Compound	Symmetry	Case	Theory	Volume [Å³/atom]
BaSrGa2Se5	C2/c	-	r2SCAN	29.2
NbMo4N3	C2/m	-	r2SCAN	11.8
GaReI6	P-1	-	r²SCAN+rVV10	40.8
Y2Pt2Te5	C2/m	spin-restricted	r²SCAN+rVV10	29.5
Ca3CuNi2N3	Cccm	-	PBEsol	14.5
CoPtGa2O6	P-31m	-	r²SCAN+U	10.6
Hf2Mn3Al	R-3m	-	r2SCAN	16.3
Ag7Zn7Fe3GaO3F27	P3	-	r2SCAN	12.5
Na4Mn2Sc3RhO10	Cm	-	r2SCAN	11.4
BiTeS4	P1	-	r²SCAN+rVV10	27.1
TbFeSi	I4_1md	-	r2SCAN	19.1
Lu2NiO4	Pnma	-	r²SCAN+U	11.7